| Formula | System | Functional | Remark | Activation energy of the vacancy hop relative to Cu's own (barrier difference less binding) [eV] |
|---|---|---|---|---|
| Y on Cu's site in amorphous Cu50Ta50 | mean over sites | PBEsol on r2SCAN geometries | the same calculation in r2SCAN missed its lab check; a learned potential made the glass; only 1 site gave a value; sites were chosen for an easy hop of the host's atom | -0.55 |